Computed values

Compound	Space group	Case	Theory	Remark	Result
Si dangling bond (backed by three N) with the Si replaced by P, near the interface of Si3N4 on the polar faces of GaN	-	depth 5.1 Å in a-Si3N4 from interface 2 with the N face (000-1) of GaN	DFT-HSE06	one site in one model; shallow levels aren't counted; the defect moves or rebonds away from this site	most stable defect charge state with the Fermi energy at the valence-band maximum of GaN 2 e; q(E_F = E_CBM), GaN 0.00 e
the reaction Ru(acac)2(CO)2* → Ru(CH3C(O)CC(CH3)O)(acac)(CO)2* + H* on Al-terminated RuAl(100) precovered with 2.5 CH3 per nm²	-	1.61 nm² cell, acac: acetylacetonate	optB88-vdW//rev-vdW-DF2	the same calculation in rev-vdW-DF2 missed its lab check on clean surfaces' barriers; the barrier may be far too high, as the path may not begin at the reactant's lowest pose	activation energy from the adsorbed reactant 1.61 eV
C	Fd-3m	Al on C's site next to Al on C's site, in its lowest form at each charge	DFT-HSE06	-	formation energy change ΔE_form of the defect in charge state 0 for a -1.5% hydrostatic change in cell volume 721 meV; formation energy change ΔE_form of the defect in charge state 0 for a +1.5% hydrostatic change in cell volume -709 meV; ΔE_f at -2% biaxial strain in the (001) plane, lowest-energy defect orientation, q = 0 1676 meV; ΔE_f at +2% biaxial strain in the (001) plane, lowest-energy defect orientation, q = 0 -1681 meV; ΔE_form (-1% strain, uniaxial stress ∥ [110], q = 0, most stable orientation) 264 meV; ΔE_form (+1% strain, uniaxial stress ∥ [110], q = 0, most stable orientation) -558 meV
zircon-type ZrSiO4	-	Pb dopant on a Si site	DD-RSH-CAM	spin-orbit coupling matters here, and is left out	(0/2−) charge transition level above the VBM 5.29 eV; (0/2−) charge transition level below the CBM 2.71 eV
an adlayer of Me-amd on Al-terminated NiAl(100)	-	1.49 nm² cell, Me-amd: N,N'-dimethylacetamidinate	RPBE//rev-vdW-DF2	not checked against measurements	mean formation energy per adsorbate at 0.7 per nm², referenced to CH4(g), NH3(g) and H2(g) 3.44 eV; mean formation energy per adsorbate at 1.3 per nm², referenced to CH4(g), NH3(g) and H2(g) 3.55 eV; mean formation energy per adsorbate at 2.0 per nm², referenced to CH4(g), NH3(g) and H2(g) 3.73 eV; mean formation energy per adsorbate at 2.7 per nm², referenced to CH4(g), NH3(g) and H2(g) 3.87 eV; mean formation energy per adsorbate at 3.3 per nm², referenced to CH4(g), NH3(g) and H2(g) 4.35 eV; mean formation energy per adsorbate at 4.0 per nm², referenced to CH4(g), NH3(g) and H2(g) 5.11 eV
gaseous germanium tetrafluoride (GeF4)	-	F atom (bonded to Ge; one of 4 alike), isolated molecule	all-electron r²SCAN ΔSCF on r²SCAN+rVV10 geometries	-	F 1s BE shift (reference: F attached to H in HF vapor) -0.45 eV
rutile SnO2	P4_2/mnm	P dopant on an O site, total spin moment of 0 μB in the +7 charge state and 1 μB in the +6 charge state, with a metastable structure in the +6 charge state	DD-r²SCAN	it has rearranged away from the named sites; one charge is never the lowest (negative U); an unsure charge correction	mass-weighted structural difference ΔQ = (Σ m_i ΔR_i²)^½ between charge states +7 and +6 3.55 amu^½ Å; largest atom displacement on changing charge state, +7/+6 0.20 Å
GaN	-	Ta dopant on a Ga site, charge +1, spin 1/2, about Cs symmetry, nucleus: N with 3 Ga at 1.97 to 1.98 Å and 1 Ta at 2.02 Å, 2.02 Å from the atom with the most spin	r²SCAN on HSE06 geometries	in a test radical the isotropic part was over 25% off the all-electron value	isotropic part of the nitrogen-14 hyperfine tensor -0.79 MHz; dipolar hyperfine coupling T of ¹⁴N (A∥ = A_iso + 2T) 1.41 MHz
Q³ α-cristobalite SiO2(101) surface (4.9 SiOH nm⁻²)	-	band of the bend of OH bonded to Si (mixed with the bend of OH bonded to Ge; the higher in wavenumber of 2 such; one mode per cell) at the reacting site before the step Ge-O-H* + HfCl4 → Ge-O-HfCl3* + HCl (earlier: GeCl4 binds at O-H and loses Cl as HCl, then H2O replaces the grafted group's Cl with OH, releasing HCl (three times)), cell area 1.6 nm²	DFT-PBEsol	not checked against measurements	out-of-plane IR intensity per cell 5.7 km/mol
reconstructed SrO-terminated tetragonal SrTiO3(001) after hydroxylation, with bridging OH on two Sr and lattice OH, carrying 1.7 adsorbed HCl per nm²	-	reaction HCl(g) → HCl(surface, split or whole), 1.21 nm² surface cell	HSE06//r²SCAN+rVV10	not checked against measurements; a rebuilt layer, which a real surface needn't reach	coverage-averaged reaction energy, 0 → this coverage -1.85 eV; interval-averaged reaction energy (coverage from 0.8/nm² to the current coverage) -1.82 eV
Cd-doped InAlP2 (P-4m2, 6.25% of In sites substituted, 6.8×10²⁰ cm⁻³)	-	ordered alloy, periodic dopants in charge state q = 0, undoped lattice parameters from r2SCAN, w/o SOC	HSE06 on r²SCAN geometries	not checked against measurements	rms hole–defect scattering matrix element of the dopant multiplied by supercell volume Ω, for q = 0.55 Å⁻¹ at 0.19 eV from the valence band maximum 88 eV Å³
Zr(CH3)Br3* + H* → ZrBr3* + CH4* on Al-terminated D0₂₃-ZrAl3(110)	-	-	r²SCAN+rVV10//rev-vdW-DF2	this method puts whole depositions too far uphill	ΔE_r (each adsorbed species calculated separately) 0.44 eV